Computed values

O-site vacancy in a low-density amorphous InGaZnO4 model (5.53 g/cm³), 168-atom supercell, sample 6; HSE06 hybrid DFT (remark: a learned potential made the glass; not checked against measurements); long-range migration barrier from the deepest site (charge +2): 1.33 eV